Computed values

| Formula | Space group | Method | Result |
|---|---|---|---|
| Eu3InP3 | Pnma, No. 62 | r²SCAN+rVV10 | DOS at EF 0.23 per eV per atom |
| SrYMg2 | P4/mmm, No. 123 | r2SCAN | wavelength of the reflectance dip 510 nm; R at the reflectance dip 43 % |
| SrCuAgAs2 | P4/nmm, No. 129 | r2SCAN | wavelength of the reflectance dip 620 nm; R at the reflectance dip 24 % |
| Zn2(SeO3)F2 | Pnma, No. 62 | r2SCAN | avg. Bader vol. (Zn) 8.8 Å3; avg. Bader vol. (Se) 14.2 Å3; avg. Bader vol. (O) 13.1 Å3; avg. Bader vol. (F) 12.5 Å3 |
| HfZrCoRh | F-43m | r2SCAN | avg. Bader vol. (Hf) 14.1 Å3; avg. Bader vol. (Zr) 13.7 Å3; avg. Bader vol. (Co) 17.2 Å3; avg. Bader vol. (Rh) 23.0 Å3 |
| Cr2RuSe4 | P-1, No. 2 | r2SCAN | Cr–Se nearest-neighbor distance 2.42 Å; Ru–Se nearest-neighbor distance 2.47 Å |
| Zr3Ni2Cu4 | P-62m | r2SCAN | perceptual lightness L* 78; redness (a*) -1; b* value -3; C* (CIELAB color) 3 |
| Mn3Cr4CmO12 | Im-3, No. 204 | HSE06 | calculated min. direct gap 3.13 eV; bandgap calculated with spin–orbit coupling (SOC) 3.12 eV |
| Ti3PdO | Pm-3m | r2SCAN | volumetric mass density 6.49 g cm⁻³ |
| Sc3PdCu2Al3 | P-62m, No. 189 | r2SCAN | principal EFG component Vzz at the Sc site -0.84 ×10²¹ V/m²; Sc quadrupolar asymmetry parameter ηQ 0.91; abs(CQ) for Sc 4.48 MHz; highest pure quadrupole resonance frequency of scandium 0.874 MHz; principal EFG component Vzz at the Pd site 6.56 ×10²¹ V/m²; Pd quadrupolar asymmetry parameter ηQ 0.00 |
| LiIr(SO4)2 | C2/m, No. 12 | r2SCAN | avg. Bader vol. (Li) 3.3 Å3; avg. Bader vol. (Ir) 13.3 Å3; avg. Bader vol. (S) 3.6 Å3; avg. Bader vol. (O) 13.7 Å3 |
| Co2HfGa | Fm-3m, No. 225 | r2SCAN | unscreened plasma energy of the conduction electrons 3.89 eV; lowest plasmon energy 16.46 eV; solar absorptance of an opaque sample 51 %; VLT (10 nm film) 25 %; interband ε2 averaged over 800–2500 nm 15 |